Calculated properties

[OFR2] trigonal HfZrSe₃Te (space group No. 164), neutral vacancy on the zirconium sublattice, 36-atom supercell: density of states within about 0.4 eV of the Fermi level = 0.149 states/eV per atom